First-principles data

With HSE06 ΔSCF on r2SCAN geometries, we obtain for an O atom (neighbours Ga at 1.86 Å (which has 4 O), Ga at 1.92 Å (5 O), Zn at 2.20 Å (5 O), In at 2.22 Å (6 O)) in amorphous InGaZnO4 (quenched, defect-free, sample ID 3) (remark: not checked against measurements; a learned potential made the glass) an O 1s chemical shift in binding energy, referenced to the average of all O sites in the defect-free film of 0.38 eV.

Calculations on a free-standing (100) film of 6 cation layers cut from polar orthorhombic (Pca21) HfO2 (polar axis c, with 1 HCl taken up on each face per 25 Å² cell) with r2SCAN+rVV10 (remark: not checked against measurements) yield a surface energy (mean of both faces, relative to the crystal and free HCl at 0 K) of 0.9 J/m2, an E − E_ref (ref.: bulk monoclinic P21/c with isolated HCl at 0 K) of 271.2 meV per cation, an energy of the parent bulk crystal relative to the bulk monoclinic (P21/c) phase of 44.8 meV per cation and a ΔE per adsorbed HCl with respect to the clean film (negative when adsorption is favored) of -1.774 eV.

Calculations on BH3 adsorbed on α-cristobalite SiO2(101) with 4.9 single silanols per nm² (coverage 0.61 per nm², intact) with r2SCAN+rVV10 (remark: this method missed its lab check) yield an adsorption energy E_ads, with ½ E(B2H6) as the adsorbate reference of 0.15 eV.

Calculations on Al(Me-amd)(CH3) adsorbed on Ru(10-15) (Me-amd: N,N'-dimethylacetamidinate) with optB88-vdW//rev-vdW-DF2 (remark: the same calculation in rev-vdW-DF2 missed its lab check; some starts fell apart, so it may be short-lived) yield an E_f (vs. Al(s), CH4(g), NH3(g), H2(g)) of 0.44 eV.